{"compound": "tetragonal Ta2Ir2AlSb(110) slab", "space_group": "I-42d", "system": "6.4 Å film", "method": "HSEsol", "work function φ [eV]": 4.55}
{"compound": "orthorhombic SrY2Te4", "space_group": "Cmcm", "system": "point defect Se(Te) (next to 4 Y), 1 in 16", "method": "DFT (r2SCAN)", "lattice parameter along the a axis [Å]": 4.400, "unit cell dimension b [Å]": 14.37, "lattice parameter c [Å]": 15.22, "average nearest-neighbor distance at the 4-coordinate dopant site [Å]": 2.989, "lattice volume change on a per-atom basis [%]": -1.222}
{"compound": "monoclinic ordered HfNbS3.5Te0.5", "space_group": "Cm", "system": "point defect N(S) (site 2 of 7), 1 in 14", "method": "HSE06+D3(BJ)", "average DOS within approximately ±0.4 eV of the Fermi level [states/eV per atom]": 0.300}
{"compound": "orthorhombic SiTe", "space_group": "Cmc21", "method": "r²SCAN+D3(BJ)", "average volume per atom [Å3/atom]": 28.7}
{"compound": "tetragonal KNaGdTaO5(100) slab", "space_group": "P4/nmm", "system": "11.3 Å film", "method": "MACE-MPA-0 (machine-learned potential)", "surface energy [J/m2]": 0.68}
{"compound": "triclinic MgZn2CoF8", "space_group": "P-1", "method": "DFT (PBEsol)", "net spin moment [μB per atom]": 0.25}
{"compound": "InBP2", "space_group": "P3m1", "system": "(11-20) surface, 9.0 Å film", "method": "hybrid DFT (HSE06)", "calculated direct gap E_g,dir [eV]": 1.365}
{"compound": "HfZrSn2S8", "space_group": "I-4m2", "system": "neutral Hf interstitial, 24-atom cell", "method": "DD-r²SCANH", "calculated widest band gap in the vicinity of the Fermi level [eV]": 0.501, "calculated energy separation between the highest filled and lowest empty states [eV]": 0.501}
{"compound": "trigonal ZrRuAl", "space_group": "P31m", "system": "point defect Zn(Al), 1 in 9", "method": "DFT (r2SCAN)", "average DOS within approximately ±0.4 eV of the Fermi level [states/eV per atom]": 0.664}
{"compound": "rhombohedral Al4N2PAs", "space_group": "R3m", "system": "point defect Hg(Al) (site 4 of 4), 1 in 16", "method": "MS1", "average DOS within approximately ±0.4 eV of the Fermi level [states/eV per atom]": 0.086}
{"compound": "rhombohedral La2Rh3Al", "space_group": "R-3m", "system": "point defect Rh(La)[0], 24-atom cell", "method": "LAK", "average DOS within approximately ±0.4 eV of the Fermi level [states/eV per atom]": 0.457}
{"compound": "orthorhombic Pd3Bi(100) slab", "space_group": "Pmma", "system": "7.0 Å film", "method": "DFT (PBEsol)", "work function φ [eV]": 4.71}
{"compound": "hexagonal La2PtAs2(10-10) slab", "space_group": "P63/mmc", "system": "11.3 Å film", "method": "GAM", "remark": "doubtful: it includes the strain energy of another functional's geometry", "surface energy [J/m2]": 0.90}
{"compound": "RuCo2Ni2", "space_group": "C2/m", "system": "(100) surface, 3.6 Å film", "method": "optPBE-vdW", "work function φ [eV]": 5.06}
{"compound": "monoclinic ordered AlP0.25As0.75", "space_group": "Pm", "system": "point defect V(As)[0] (site 3 of 3), 32-atom cell", "method": "DFT (r2SCAN)", "total magnetization of the cell [μ_B]": 0.999, "largest atomic spin magnetic moment [μ_B]": 0.075}
{"compound": "rhombohedral AuCoO2(11-20) slab", "space_group": "R-3m", "system": "10.0 Å film", "method": "EV93", "work function φ [eV]": 4.30}
{"compound": "triclinic Mg13Ag2", "space_group": "P-1", "system": "point defect Li(Ag), 1 in 6", "method": "DFT (r2SCAN)", "substitution energy [eV]": 0.22}
{"compound": "Sn5Se5S", "space_group": "C2/m", "method": "DFT (PBEsol)", "Θ_D (elastic) [K]": 211.5}
{"compound": "Ti2GaC MAX phase", "space_group": "P63/mmc", "system": "Hf substituting for Ti, 1 in 16", "method": "r²SCAN-L", "remark": "doubtful: it includes the strain energy of another functional's geometry", "substitution energy [eV]": 0.15}
{"compound": "monoclinic ordered Mg0.5Hg0.25Zn0.25Se", "space_group": "Cm", "method": "hybrid DFT (HSE06)", "lattice parameter along the a axis [Å]": 7.273, "unit cell dimension b [Å]": 4.199, "lattice parameter c [Å]": 13.97, "mass density [g cm⁻³]": 4.984, "nearest-neighbor distance averaged over all atoms [Å]": 2.550, "average distance d_avg from Hg to the 4 nearest atoms [Å]": 2.643}
{"compound": "rhombohedral AuAg3In", "space_group": "R3m", "system": "point defect Mg(In), 1 in 7", "method": "MACE-MPA-0 (machine-learned potential)", "substitution energy [eV]": -0.68}
{"compound": "hexagonal YNi3Si2", "space_group": "P6/mmm", "method": "DFT (PBEsol)", "average DOS within approximately ±0.4 eV of the Fermi level [states/eV per atom]": 0.654, "modulus of rigidity (Hill average) [GPa]": 82.33, "E_VRH [GPa]": 212.2, "second-order elastic constant C11 [GPa]": 245.0, "second-order elastic constant C12 [GPa]": 104.3, "second-order elastic constant C13 [GPa]": 123.8}
{"compound": "Ba2N", "space_group": "R-3m", "system": "(10-11) surface, 13.4 Å film", "method": "DFT (r2SCAN)", "work function φ [eV]": 2.03}
{"compound": "orthorhombic ordered Cd0.5Zn0.5S0.75Se0.25", "space_group": "Fmm2", "system": "point defect Te(S) (site 2 of 2), 1 in 12", "method": "r²SCAN+D3(BJ)-ATM", "calculated widest band gap in the vicinity of the Fermi level [eV]": 1.405, "calculated energy separation between the highest filled and lowest empty states [eV]": 1.405}